Calculated properties

When magnesium on the indium site in indium gallium zinc oxide in R3m (ordered model, q = +1) is calculated with r2SCAN + T-matrix (remark: not checked against measurements; the defect's scattering is probably a little low; a charged defect's resonance can depend on the cell's size; the real, disordered material conducts heat much less well), the lowest resonant phonon-scattering frequency (sharp or broad, from the scattering phase shifts) is 2.4 THz.
When the zinc interstitial in zinc blende gallium(III) arsenide in F-43m (defect charge +1, spin magnetic moment 1 μ_B) is calculated with r2SCAN + T-matrix (remark: not checked against measurements; the defect's scattering is probably a little low; a charged defect's resonance can depend on the cell's size; leaves out scattering by the defect's spin or reorientation), the lowest resonant phonon-scattering frequency (sharp or broad, from the scattering phase shifts) is 3.7 THz.
When O on P's site in zinc-blende InP in F-43m (charge -1) is calculated with HSE06 (partly with r2SCAN force constants) + T-matrix (remark: not checked against measurements; the defect's scattering is probably a little low; a charged defect's resonance can depend on the cell's size; from a small supercell, whose images affect the defect strongly), the lowest resonant phonon-scattering frequency (sharp or broad, from the scattering phase shifts) is 1.7 THz.
When the phosphorus interstitial in magnesia in Fm-3m (charge state -1) is calculated with r2SCAN + T-matrix (remark: not checked against measurements; the defect's scattering is probably a little low; a charged defect's resonance can depend on the cell's size), the lowest resonant phonon-scattering frequency (sharp or broad, from the scattering phase shifts) is 3.5 THz.
When yttrium at a substitutional site in diamond cubic silicon in Fd-3m (relaxed off-site Y configuration, +1 charge state) is calculated with r2SCAN + T-matrix (remark: not checked against measurements; rough, as its electronic state depends on the k-points; sensitive to a small gap between the defect's levels), the lowest resonant phonon-scattering frequency (sharp or broad, from the scattering phase shifts) is 1.7 THz.
We ran r2SCAN + T-matrix on erbium on the carbon site in 4H-silicon carbide (4H, C(k) site, q = +2, 1 unpaired e⁻, off-center Er) (remark: not checked against measurements; the defect's scattering is probably a little low; a charged defect's resonance can depend on the cell's size; leaves out scattering by the defect's spin or reorientation) and found that its lowest resonant phonon-scattering frequency (sharp or broad, from the scattering phase shifts) is 2.2 THz.
When antimony on the aluminum site in wurtzite aluminum nitride (uncharged) is calculated with r2SCAN + T-matrix (remark: not checked against measurements), the lowest resonant phonon-scattering frequency (sharp or broad, from the scattering phase shifts) is 2.7 THz.
We ran r2SCAN + T-matrix on H on N's site in beta-Si3N4 in P63/m (2c (on the threefold axis) N site, neutral, H relaxed off the site) (remark: not checked against measurements; this method makes the pure crystal's conductivity far too high; rough, as an atom is too loosely held to be harmonic) and found that its lowest resonant phonon-scattering frequency (sharp or broad, from the scattering phase shifts) is 4.8 THz.
We ran PBEsol (partly with r2SCAN force constants) + T-matrix on phosphorus on the aluminum site in sapphire (aluminum oxide) (relaxed off-site P configuration, -2 charge state) (remark: not checked against measurements; the defect's scattering is probably a little low; a charged defect's resonance can depend on the cell's size) and found that its lowest resonant phonon-scattering frequency (sharp or broad, from the scattering phase shifts) is 3.9 THz.
We ran PBEsol (partly with r2SCAN force constants) + T-matrix on Cr on C's site in C in Fd-3m (neutral, 2 unpaired electrons) (remark: not checked against measurements; leaves out scattering by the defect's spin or reorientation; from a small supercell, whose images affect the defect strongly) and found that its lowest resonant phonon-scattering frequency (sharp or broad, from the scattering phase shifts) is 6.8 THz.
We ran HSE06 (partly with r2SCAN force constants) + T-matrix on the lithium interstitial in wurtzite beryllia in P63mc (charge state +1) (remark: not checked against measurements; the defect's scattering is probably a little low; a charged defect's resonance can depend on the cell's size) and found that its lowest resonant phonon-scattering frequency (sharp or broad, from the scattering phase shifts) is 14 THz.
We ran PBEsol (partly with r2SCAN force constants) + T-matrix on zirconium on the boron site in zinc blende boron nitride (neutral charge state with 1 unpaired electron) (remark: not checked against measurements; leaves out scattering by the defect's spin or reorientation; from a small supercell, whose images affect the defect strongly; the force constants are rough; sensitive to a small gap between the defect's levels) and found that its lowest resonant phonon-scattering frequency (sharp or broad, from the scattering phase shifts) is 3.3 THz.
We ran r2SCAN + T-matrix on boron on the silicon site in zinc blende Ge0.5Si0.5 (ordered model, q = -1) (remark: not checked against measurements; the real, disordered material conducts heat much less well) and found that its lowest resonant phonon-scattering frequency (sharp or broad, from the scattering phase shifts) is 4.8 THz.
We ran HSE06 (partly with r2SCAN force constants) + T-matrix on the nitrogen interstitial in beta-gallium(III) oxide (neutral charge state with 1 unpaired electron) (remark: not checked against measurements; leaves out scattering by the defect's spin or reorientation) and found that its lowest resonant phonon-scattering frequency (sharp or broad, from the scattering phase shifts) is 3.8 THz.
When Br on N's site in wurtzite GaN in P63mc (charge +2) is calculated with HSE06 (partly with r2SCAN force constants) + T-matrix (remark: not checked against measurements; the defect's scattering is probably a little low; a charged defect's resonance can depend on the cell's size), the lowest resonant phonon-scattering frequency (sharp or broad, from the scattering phase shifts) is 2.9 THz.